Simulation summary

At the vdW-DF2 level, the CH$_3$ adsorption complex on clean Cu(111) (molecular adsorption, coverage 1.14 nm⁻²) shows a min. d(C–Cu), adsorbate C to surface Cu of 2.04 Å.